Computed values

Crystal & Symmetry & Case & Method & Remark & Result \\
\hline
PtNiRu2 & C2/m & - & WC & - & density of states within about 0.2 eV of the Fermi level 1.412 states/eV per atom; mean Fermi velocity 3.083 10⁵ m/s \\
AuZn2 & I4/mmm & +0.75% uniaxial strain along [110] & PBE & - & density of states within about 0.2 eV of the Fermi level 0.261 states/eV per atom; mean Fermi velocity 12.02 10⁵ m/s \\
tetragonal RuNiSi₄ & No. 123 & - & WC & - & density of states within about 0.2 eV of the Fermi level 0.352 states/eV per atom \\
Se & Pm-3m & started as Pm-3m & PBE+D3(BJ) & - & density of states within about 0.2 eV of the Fermi level 0.477 states/eV per atom; mean Fermi velocity 16.38 10⁵ m/s \\
rhombohedral SbTe₃ & No. 160 & P = 8 GPa & LAK & - & density of states within about 0.2 eV of the Fermi level 0.530 states/eV per atom; mean Fermi velocity 9.800 10⁵ m/s \\
trigonal Sn₂SeTe₃ & No. 156 & - & r2SCAN & - & density of states within about 0.2 eV of the Fermi level 0.500 states/eV per atom \\
monoclinic MoReSe₄ & No. 8 & - & PBE+D3(BJ) & - & density of states within about 0.2 eV of the Fermi level 0.414 states/eV per atom \\
fluorite-type AuIn₂ & - & (001) biaxial strain, ε = -0.5% & LDA & - & density of states within about 0.2 eV of the Fermi level 0.345 states/eV per atom; mean Fermi velocity 11.29 10⁵ m/s \\
hexagonal Pd₄GeTi & No. 187 & with the lattice vectors of Pd₄GeSn & r2SCAN & - & density of states within about 0.2 eV of the Fermi level 0.722 states/eV per atom \\
Fe2CoPt3Ni2 & Pmm2 & - & PBEsol & doubtful & density of states within about 0.2 eV of the Fermi level 0.744 states/eV per atom; spin polarisation near the Fermi level -52.00 % \\
hexagonal Li₂AgNbO₄ & No. 187 & - & PBEsol & - & density of states within about 0.2 eV of the Fermi level 0.185 states/eV per atom \\
tetragonal MoGeSi & No. 107 & - & RPBE & doubtful: the average over energy may be far from the value at the Fermi level itself, and can even change the other way & density of states within about 0.2 eV of the Fermi level 0.152 states/eV per atom \\
Zn4OsN4 & P-43m & - & PBE & - & density of states within about 0.2 eV of the Fermi level 0.316 states/eV per atom \\
Fe2Pd3Ag3 & P4mm & on the lattice of Fe2Co3Ag3 & PBE & doubtful & density of states within about 0.2 eV of the Fermi level 1.085 states/eV per atom; spin polarisation near the Fermi level -73.59 % \\
orthorhombic Ti₂MoN₃ & No. 71 & P = 12 GPa & WC & - & density of states within about 0.2 eV of the Fermi level 0.434 states/eV per atom \\
hexagonal Ru₇Rh₃ & No. 187 & - & PBEsol & - & density of states within about 0.2 eV of the Fermi level 0.980 states/eV per atom \\